wurtzite-stannite Ag2ZnGeS4
functional: r2SCAN
frequency of the highest polar LO mode: 408 cm^-1

Hf7ZrO16 (I-4m2)
functional: r2SCAN
frequency of the highest polar LO mode: 727 cm^-1